First-principles data

Q: What does HSE06 on r2SCAN geometries give for a Ga atom (bonded to 4 O; 3.50 Å from the defect) at interstitial H (charge -1; as a hydroxyl; nearest metals Ga at 2.4 Å, Ga at 2.4 Å, Ga at 2.9 Å, Ga at 3.3 Å and Ga at 3.4 Å) in am-Ga₂O₃ (remark: such values missed their lab check; a learned potential made the glass; metals trap two of the electrons; includes a lasting rearrangement of the glass)?
A: The C_Q (e²qQ/h) of ⁷¹Ga is -14.5 MHz.

Q: What does LAK on r2SCAN geometries give for a Ga atom (bonded to 4 O; 3.67 Å from the defect) at interstitial H (charge +1; as a hydroxyl; nearest metals Ga at 2.4 Å, Zn at 2.5 Å, Zn at 2.5 Å, Ga at 2.6 Å and Ga at 2.8 Å) in amorphous Ga-Zn oxide (Ga:Zn = 5:1) (remark: such values missed their lab check; a learned potential made the glass)?
A: The C_Q (e²qQ/h) of ⁷¹Ga is -19.9 MHz.